First-principles data

Compound	System	Theory	Remark	¹⁷O NMR quadrupolar coupling parameter C_Q [MHz]
amorphous InGaZnO4 (cooled at 3 K/ps)	O atom (bonded to 2 In and 2 Zn; 3.23 Å from the defect) at an O vacancy (charge +2; the missing O was bonded to 2 In and 1 Zn; nearest metals In at 2.2 Å, Zn at 2.5 Å, Ga at 2.9 Å, In at 3.4 Å and Zn at 3.5 Å)	HSE06 on r2SCAN geometries	such values missed their lab check; a learned potential made the glass	-3.00